First-principles data

With r²SCAN, we obtain for InPt2SrSb (P21/m) a plasma energy of 4.48 eV, a square root of the mean-square Fermi velocity of 5.98 ×10⁵ m/s, a λ × ρ0 of 15.5 ×10⁻¹⁶ Ω m², a lowest Drude plasma frequency of 3.94 eV, a maximum plasma frequency of 5.13 eV and a resistivity × MFP along the best axis of 11.5 ×10⁻¹⁶ Ω m².
Calculations on Ga2Ni2Mn (P-3m1) with r²SCAN yield a DOS(EF) of 0.40 per eV per atom.